C6H4F4Br2As2 in P-1 | r²SCAN+D3(BJ)-ATM (remark: without LO-TO splitting) | top optical phonon: 3141 cm⁻¹